Calculated properties

r²SCAN+rVV10 predicts that a surface O atom (bonded to Si, and to Mo of the adsorbate; 0.2 Å below the adsorbate-free surface's top heavy atom) beside reacted MoOCl4 (inserted into a surface Si-O bond) on dried amorphous SiO2, with strained, exposed Si and 1.4 free OH per nm² (coverage 0.69 per nm²) (remark: one small patch, and a learned potential made the glass; the surface is metastable, as it has a lower form; other products may be lower) has a bond length d(O-Si) of 1.65 angstrom and a surface–adsorbate O–Mo bond length of 1.85 angstrom.